First-principles data

Ag2CdSiS2Se2 in C2 / MS1 / calculated widest DOS gap near the Fermi level E_F: 1.094 eV / calculated ε(lowest unoccupied) − ε(highest occupied): 1.094 eV
Cd3PI3 in Pm, Hg substituting for Cd (site 2 of 3), 1 in 12 / hybrid DFT (HSE06) / calculated widest DOS gap near the Fermi level E_F: 2.168 eV / calculated ε(lowest unoccupied) − ε(highest occupied): 2.168 eV
InAl2B2As5 in P1, neutral boron monovacancy (VB) (site 1 of 2), 30 atoms/cell / hybrid DFT (HSE06) / calculated widest DOS gap near the Fermi level E_F: 0.496 eV / calculated ε(lowest unoccupied) − ε(highest occupied): 0.000 eV
Ga6P2AsSb3 in P3m1 / r²SCAN50 / calculated widest DOS gap near the Fermi level E_F: 2.229 eV / calculated ε(lowest unoccupied) − ε(highest occupied): 2.229 eV